SrBa3Cl4Br4 (I4mm, tetragonal)
functional: PET-OMAD-S (machine-learned potential)
ΔE_f: -2.46 eV atom⁻¹

Hf2SnGeO8 (I-4m2)
functional: MACE-MPA-0+D3(BJ) (machine-learned potential)
ΔE_f: -2.69 eV atom⁻¹

PbSbO2I (I4mm)
functional: SevenNet-0 (machine-learned potential)
ΔE_f: -1.14 eV atom⁻¹

GaInSeS (Pm, monoclinic)
functional: HSE06
ΔE_f: -0.54 eV atom⁻¹